DFT results

Compound	Space group	Case	Functional	Remark	Ga Bader charge q (ground state) [e]	Defect-induced change in the Bader charge on gallium [e]
wurtzite GaN	P63mc	Ge on Ga's site next to a vacancy of N, charge 0, atom: Ga with 3 N at 1.96 to 1.98 Å, 1.8 Å from the defect	r2SCAN	the vacancy's electrons may be shared out unevenly	1.21	-0.40